Computed values

Within LDA, the (110) surface of chalcopyrite ZnSiP2 (5.7 Å film) (remark: doubtful: it includes the strain energy of another functional's geometry) is found to have a surface energy γ of 1.12 J/m^2.

Within r2SCAN, the (010) surface of Ga2AlAs3 (No. 36) (3.5 Å film) is found to have a surface energy γ of 0.54 J/m^2.